An In atom (bonded to 4 O; 3.30 Å from the defect) at interstitial H (charge -1; as a hydroxyl; nearest metals Ga at 2.3 Å, In at 2.5 Å, In at 2.7 Å, In at 2.9 Å and Zn at 3.2 Å) in amorphous multicomponent oxide with In, Ga and Zn cations in a mole ratio of 2:2:1 was studied in LAK on r2SCAN geometries (remark: such values missed their lab check, which had only other elements; a learned potential made the glass; metals trap two of the electrons, and in HSE06 such forms are almost never as stable as charge +1), where its quadrupole coupling C_Q of ¹¹⁵In equals -319 MHz.